DFT results

Formula & Space group & Case & Theory & Result \\
\hline
CuPt2S4 & No. 227 & - & r2SCAN meta-GGA & density 7.82 g/cm³; energy above the lowest-energy combination of other phases 43 meV per atom; cohesive energy of the solid 4.26 eV per atom; N(E_F) 0.52 per eV per atom \\
HfTe3O8 & No. 206 & - & PBE0 & net magnetic moment μ 0.00 μ_B/atom \\
HfO2: monoclinic HfO2 with 1 C, 1 N and 1 H added, and 1 O removed, structure 177e95 & - & - & r2SCAN meta-GGA & energy relative to the starting structure -7.86 eV \\
CsSrY2Te4 & R-3m & - & DFT (PBE) & net magnetic moment μ 0.00 μ_B/atom \\
cubic perovskite barium zirconate & - & - & r2SCAN meta-GGA & hydrogenic acceptor ionization energy E_A 20.91 meV; orbit radius of an acceptor-bound hole in the hydrogenic model 6.1 angstrom; static permittivity ε_s in the screened Coulomb potential of a point charge 54.3 \\
K2ThP2 & P-3m1 & - & r2SCAN meta-GGA & calculated minimum direct band gap 1.55 eV \\
CsTa3Se6(0001) surface & No. 162 & - & DFT (PBE) & γ_surf 0.18 J m⁻² \\
NaZnGaF6 & No. 7 & - & r2SCAN meta-GGA & cell volume per atom 12.1 Å3/atom \\
Ba3(BO3)As & No. 194 & - & r2SCAN+rVV10 & calculated minimum direct band gap 1.95 eV \\
La3Mg3Ni2Au & P-6 & (12-31) surface, no spin & r2SCAN meta-GGA & γ_surf 0.98 J m⁻² \\
RhSn & No. 62 & - & DFT (PBEsol) & density 10.04 g/cm³; N(E_F) 0.45 per eV per atom \\
OV⁰ in 3C-SiC with side Ge at (−1, −1, 0)% strain, 6.4% ¹³C and 1% ²⁹Si & - & - & PBE (216 sites) and PyCCE & nuclear spin memories per defect 0.898; T2* (Ramsey) 0.591 µs \\